Calculated properties

1. 4H-CSi, magnesium at the silicon position neighboring gallium at the silicon position, 4H polytype, charge state -1, point group Cs: HSE06 at r²SCAN's lattice (remark: the ground state's spin is unsure) average Mg–C bond length over 4 bonds to the defect Mg 2.104 Å
2. bare (0001)-oriented rhenium surface, ordered monolayer of the phosphonic acid C8H19O3P (R-PO(OH)2 → RPO3H* + ½ H2, R = octyl), 5.08 molecules/nm², 1 per cell: optB88-vdW on rev-vdW-DF2 geometries (remark: not checked against measurements; noisy by about 0.05 eV) work function of the surface without the monolayer 5.25 eV
3. bare, distorted (100) surface of cubic TaN, I atom (bonded to Ta of the surface; one of 2 alike) of reacted SiI4 (split into I2Si (on Ta) and 2 × I (on Ta)), adsorption density 0.65 nm⁻²: RPBE ΔSCF on r²SCAN+rVV10 geometries (remark: not checked against measurements; the thin slab distorts; the surface is metastable, as it has a lower form; the slab is probably too thin, so it may be 0.4 eV off; other products may be lower) I 3d5/2 BE shift (after adding the work function of the surface without adsorbates, reference: I attached to Si in SiI4 vapor) -3.89 eV
4. the reaction SiI2OCH(CH3)2* → CH3CH(CH3)O* + SiI2* on Si/Ti-terminated C54-TiSi2(131) (axes a < b < c): rev-vdW-DF2 (remark: not checked against measurements) surface reaction energy ΔE, each adsorbate in its own cell -0.11 eV
5. Ge, fluorine interstitial neighboring a fluorine interstitial, at the measured lattice, charge 0, C2h symmetry, local vibrational mode: the highest of 4, shared by the defect's F and F: HSE (remark: the cell may be too small) harmonic vibrational frequency (64-site supercell, single k-point) 442 cm⁻¹
6. cubic Rh in Fm-3m, No. 225, osmium diffusion via vacancies, on the Rh sublattice, in a pair with one Rh vacancy: PBEsol on r²SCAN geometries (remark: not checked against measurements) migration barrier in all three dimensions 2.78 eV, E_saddle,max (solute hops) − E_min (solute–vacancy pair) 2.78 eV, E_b(solute–vacancy), with E_b > 0 for attraction 0.03 eV
7. a-HfO2 functionalized with OH at 6.7 groups/nm², I atom (bonded to Ti, and to Hf of the surface) of intact adsorbed TiI4, adsorption density 0.84 nm⁻²: r²SCAN ΔSCF on r²SCAN+rVV10 geometries (remark: not checked against measurements; one small patch, and a learned potential made the glass) core-level I 3d5/2 binding-energy shift (relative to I bonded to Ti in gaseous titanium tetraiodide) -2.71 eV, initial-state part of the I 3d5/2 shift (relative to I bonded to Ti in gaseous titanium tetraiodide) -1.72 eV, final-state (screening) part of the I 3d5/2 shift (relative to I bonded to Ti in gaseous titanium tetraiodide) -0.99 eV
8. AlAs, aluminum-site vacancy neighboring oxygen at the arsenic position, charge 0, C3v symmetry, local vibrational mode: the 4th highest of 5, in a phonon gap: r²SCAN (remark: its lab check passed, but had no case like this; the ground state's spin is unsure) mode frequency (harmonic) 271 cm⁻¹, harmonic wavenumber after ¹⁶O → ¹⁸O isotopic substitution of the defect's oxygen 262 cm⁻¹
9. amorphous In-Ga oxide (In:Ga = 1:2), In atom (bonded to 5 O; 3.08 Å from the defect) at an O vacancy holding two H (charge 0; as two H on metals; the missing O was bonded to 2 In and 1 Ga; nearest metals Ga at 1.9 Å, Ga at 2.7 Å, In at 2.9 Å, Ga at 3.2 Å and In at 3.3 Å): r²SCAN (remark: such values missed their lab check, which had only other elements; a learned potential made the glass) quadrupole coupling constant C_Q of ¹¹⁵In 196 MHz, quadrupolar asymmetry parameter η_Q 0.87
10. O-transfer step from adsorbed CHC(CF3)(O)O to the Ir(100) surface, CHC(CF3)(O)O* → CHC(CF3)O* + O*: RPBE//rev-vdW-DF2 (remark: not checked against measurements) surface reaction energy ΔE, each adsorbate in its own cell -0.53 eV
11. transition state in the aqueous cleavage of the Si-Ge bond of SiH3-GeH3 (a cluster model of SiGe) by HF with H3O⁺, 3 further explicit waters, etchant at 1 mol/L, its parts already together, direct path with no adduct; at this point: Si-F forms, Si-Ge breaks and 3 H transfers: B3LYP-D4/C-PCM Si–Ge(leaving group) distance 2.819 Å, magnitude of the imaginary frequency ν‡ 102 cm⁻¹, silicon–fluorine separation along the forming bond 1.737 Å, ∠(forming bond, bond to LG) 171 degrees
12. bare (110)-oriented molybdenum surface, C atom (bonded to O and 3 C; C-O 1.42 Å, C-C 1.53 Å) of intact adsorbed Hf(OtBu)4, adsorption density 0.65 nm⁻²: r²SCAN ΔSCF on r²SCAN+rVV10 geometries (remark: not checked against measurements) initial-state part of the C 1s shift (relative to C bonded to O and 3 C in gaseous Hf(OtBu)4, after adding the adsorbate-free surface's work function) 1.33 eV
13. C in Fd-3m, B on C's site next to interstitial C, in its lowest form at each charge: HSE trace of the relaxation volume tensor for q = +1, E_F at the VBM 10.8 Å³, relaxation volume (charge state +1, electron reservoir at the CBM) 11.7 Å³, min. slope of formation energy vs. (001) biaxial tensile strain across orientational variants of the defect, q = +1, E_F = VBM -676 meV/%, upper bound over defect orientations of the formation energy change per unit tensile biaxial strain in the (001) plane, charge +1, Fermi level at VBM -326 meV/%, minimum ∂E_form/∂ε over orientations, uniaxial tension along [110] with lateral relaxation, charge state +1, Fermi level at E_v -334 meV/%, strain coefficient of the formation energy (tension positive) for uniaxial loading along [110] with free lateral relaxation, most positive over orientations, charge +1, Fermi level at E_V -109 meV/%
14. ZnO (wurtzite), Be content 8.33% of cation sites, (0001) thin film under +3% biaxial strain, one quasirandom Zn44Be4O48 supercell, monodomain state: LDA (remark: not checked against measurements) second-order elastic constant C11 217 GPa, second-order elastic constant C12 117 GPa, second-order elastic constant C13 111 GPa, second-order elastic constant C33 189 GPa, second-order elastic constant C44 48 GPa
15. a-InGaZnO4 (cooling rate 3 K/ps), In atom (neighbours O at 2.10, 2.13, 2.18, 2.23 and 2.39 Å; nearest metal In at 3.17 Å; 2.09 Å from the defect) at an O vacancy holding one H (charge 0; as H on metal; the missing O was bonded to 2 In and 1 Zn; nearest metals In at 1.9 Å, In at 2.1 Å, Zn at 2.1 Å, Ga at 3.3 Å and Zn at 3.4 Å): HSE06 on r²SCAN geometries (remark: not checked against measurements; a learned potential made the glass; it may ionize in a larger cell; this method's Ga and In couplings were 30 to 70% too small in two measured radicals; the isotropic part lacks core polarization; this form is never the stable one in HSE06) a_iso(¹¹⁵In) 1659 MHz, principal hyperfine parameter A_ii of ¹¹⁵In (smallest in magnitude) 1626 MHz, middle eigenvalue of the In-115 hyperfine matrix (ordered by magnitude) 1628 MHz, principal hyperfine parameter A_ii of ¹¹⁵In (largest in magnitude) 1723 MHz
16. acetylacetone (enol) adsorbed on α-quartz SiO2(0001) with 9.7 F per nm², coverage 0.70 per nm², intact: rev-vdW-DF2//r²SCAN+rVV10 (remark: not checked against measurements) electronic adsorption energy ΔE_ads, exothermic negative -0.33 eV
17. surface reaction Si(CH3)3(OC(CH3)(CHC(CH3)(O)))(ads) → Si(CH3)2(OC(CH3)(CHC(CH3)(O)))(ads) + CH3(ads) on Cu(111): harmonic transition-state theory on optB88-vdW//rev-vdW-DF2 (remark: the same calculation in rev-vdW-DF2 missed its lab check on barriers) log10 of the forward rate constant in s⁻¹ at 200 °C -7.0, log10 of the forward rate constant in s⁻¹ at 300 °C -3.7, log10 of the forward rate constant in s⁻¹ at 400 °C -1.3, log10 of the reverse rate coefficient in s⁻¹ per surface site at 300 °C, for unit coverages of the reacting species 2.9, log10 γ at 300 °C, γ = reaction probability per gas-surface collision -11.9
18. vacancy on an As site with N incorporated, near the interface of Al2O3 on GaAs(001) with Ga termination, depth 1.7 Å in GaAs from interface 1, upper cation-terminated GaAs(001)/Al2O3 interface: HISS (remark: one site in one model; shallow levels aren't counted) stable charge state q at E_F = E_V (GaAs) 0.00 e, q(E_F = E_CBM), GaAs -1 e
19. wurtzite GaN in P63mc, Al on Ga's site next to Mn on Ga's site, charge 0, spin 2, about Cs symmetry, nucleus: Ga with 4 N at 1.94 to 1.98 Å, 3.16 Å from the atom with the most spin: PBEsol on HSE06 geometries (remark: the isotropic part lacks core polarization) gallium-69 contact hyperfine constant 12.3 MHz, b(⁶⁹Ga) (axial hf term, A∥ = a + 2b) 0.66 MHz
20. Ru in P6_3/mmc, No. 194, ordered alloy with niobium at a site fraction x = 1/16 on the ruthenium sublattice, P-6m2 Ru15Nb simulation cell, zero net charge: r²SCAN (remark: good to about 1 Å³) misfit volume per Nb solute atom with respect to the pure host 3.9 Å³
21. the reaction Al(EtCp)Cl2* → AlCl2* + (EtCp)* on Al-terminated NiAl(100): rev-vdW-DF2 (remark: this method missed its lab check; an adsorbate's ring lies on the surface, and has nearly left its metal) activation barrier relative to the adsorbed reactant 0.04 eV
22. hexagonal B2Nb in P6/mmm, No. 191, rhodium diffusion via vacancies, on the Nb sublattice, in a pair with one Nb vacancy: PBEsol on r²SCAN geometries (remark: the same calculation in r2SCAN missed its lab check) activation energy of diffusion at a fixed vacancy concentration 4.91 eV
23. amorphous In-Ga-O with In:Ga = 1:5, H atom (of a hydroxyl; nearest O at 0.974 and 2.07 Å; its O has Ga at 1.89 Å (which has 4 O), Ga at 2.03 Å (6 O)) at interstitial H (charge +1; as a hydroxyl; nearest metals Ga at 2.3 Å, Ga at 2.5 Å, Ga at 2.5 Å, Ga at 2.7 Å and Ga at 3.2 Å): LAK on r²SCAN geometries (remark: such values missed their lab check, which had only other elements; a learned potential made the glass) ²H quadrupolar coupling constant (C_Q) 0.265 MHz, quadrupolar asymmetry parameter η_Q 0.10
24. reaction SiH3CH3* → CH3* + SiH3* on Si-terminated Mo3Si(110) precovered with 7.4 CH3 per nm², supercell area of 1.35 nm²: harmonic transition-state theory on optB88-vdW//rev-vdW-DF2 (remark: the same calculation in rev-vdW-DF2 missed its lab check on clean surfaces' barriers; the layer rearranges into a lower form than its reference; the layer has a lower arrangement that the search missed; the layer rearranges into a higher form than its reference, and a lower one may exist) log10 of the reverse rate coefficient in s⁻¹ per surface site at 300 °C, for unit coverages of the reacting species 10.0
25. bare (1-102) surface of α-Al2O3, ordered monolayer of the alcohol C12H26O (R-OH → RO* + H*, R = dodecyl, H* on a surface anion): optB88-vdW on rev-vdW-DF2 geometries (remark: not checked against measurements; a small difference, which magnifies errors) differential reaction energy per molecule from 2.74 to 4.11 molecules/nm² (negative = favorable) -3.6 eV
26. N vacancy near the interface of SiO2 deposited on the polar faces of Al0.25Ga0.75N, 1.3 Å into the Al0.25Ga0.75N from interface 1, the metal face, (0001), of Al0.25Ga0.75N against SiO2, at a site bonded to 1 Al + 3 Ga: HISS (remark: one site in one model; shallow levels aren't counted; the defect moves or rebonds away from this site) stable charge state q at E_F = E_V (Al0.25Ga0.75N) 3 e
27. NbSi2 in P6222, Zr migration by the vacancy mechanism, on Nb's site, paired with a vacancy of Nb, rich limits set by the pure elements or spontaneous vacancies, ignoring other compounds: PBEsol on r²SCAN geometries (remark: the same calculation in r2SCAN missed its lab check; an upper bound; diffusion in real samples may be far faster) E_a for diffusion, equilibrium c_v, Nb-rich 8.64 eV, E_a for diffusion, equilibrium c_v, Si-rich 6.66 eV
28. H-transfer step from adsorbed CCNH to the Pt(111) surface, CCNH* → CCN* + H*: harmonic transition-state theory on rev-vdW-DF2 (remark: this method missed its lab check on barriers) log10 of the forward rate constant in s⁻¹ at 200 °C 3.5, log10 of the forward rate constant in s⁻¹ at 300 °C 5.2, log10 of the forward rate constant in s⁻¹ at 400 °C 6.4, log10 of the reverse rate coefficient in s⁻¹ per surface site at 300 °C, for unit coverages of the reacting species 3.4
29. amorphous In-Zn-O with In:Zn = 2:1, O atom (bonded to 2 In and 2 Zn at 1.92 to 2.23 Å), pristine structure from quench run 7: LAK on r²SCAN geometries (remark: such values missed their lab check; a learned potential made the glass) ¹⁷O quadrupole coupling constant (C_Q) 1.91 MHz
30. MgO in Fm-3m, N on O's site next to N on O's site, charge +2, D2h symmetry, local vibrational mode: the highest of 2, mainly a stretch of N-N: PBEsol at r²SCAN's lattice (remark: its lab check passed, but had no case like this) mode frequency (harmonic) 1300 cm⁻¹
31. MoCl5* → MoCl4* + Cl* on Mo-precovered, Si-terminated tetragonal MoSi2(112) (19.4 Mo/nm²), supercell area of 1.24 nm²: r²SCAN+rVV10//rev-vdW-DF2 (remark: the same calculation in rev-vdW-DF2 missed its lab check on clean surfaces' barriers; an adsorbed state may be short-lived; it may split as it lands; the surface itself rearranges; the layer rearranges into a lower form than its reference; the saddle has no imaginary mode on a rigid slab; further bonds break past the saddle) reverse reaction barrier with respect to separately adsorbed products 2.21 eV
32. amorphous In-Ga-O with In:Ga = 1:1, Ga atom (bonded to 3 O and 1 H; to 4 O without the defect; 1.76 Å from the defect) at an O vacancy holding one H (charge +1; as H on metal; the missing O was bonded to 1 In and 2 Ga; nearest metals Ga at 1.9 Å, Ga at 1.9 Å, In at 2.4 Å, In at 3.4 Å and Ga at 3.5 Å): HSE06 on r²SCAN geometries (remark: such values missed their lab check; a learned potential made the glass) nuclear quadrupole coupling constant C_Q of ⁷¹Ga 31.0 MHz